Simulation summary

intermetallic Fe2Co3Al [#12] / DFT-PBEsol / average Al-site bond length (14 nearest neighbors): 2.594 angstrom